Task: estimate the r²SCAN+rVV10 result for clean anatase TiO2(101) with adsorbed SnCl4 (coverage 0.86 per nm², intact).
Answer: d_min(Cl_ads-Ti_surf) 2.68 Å, d_min(Sn_ads-O_surf) 2.02 Å and largest-magnitude change in Sn-Cl bond length on adsorption (signed) 0.178 Å

Task: estimate the r²SCAN+rVV10 result for SiMe3Cl adsorbed on bare TiN(111), ending in Ti (coverage 1.08 per nm², intact) (remark: the slab's magnetism is unchecked; the slab's magnetism is probably much exaggerated; at best metastable, as a reacted form is lower in r2SCAN+rVV10).
Answer: d_min(Cl_ads-Ti_surf) 2.52 Å, largest-magnitude change in Si-Cl bond length on adsorption (signed) 0.153 Å and largest-magnitude change in Si-C bond length on adsorption (signed) -0.017 Å

Q: What does rev-vdW-DF2 give for adsorbed WCl6 on the clean (001) surface of C54-TiSi2 (coverage 0.64 per nm², intact) (remark: the thin slab distorts; the surface is metastable, as it has a lower form; at best metastable, as a reacted form is lower in r2SCAN+rVV10)?
A: The d_min(Cl_ads-Ti_surf) is 2.40 Å.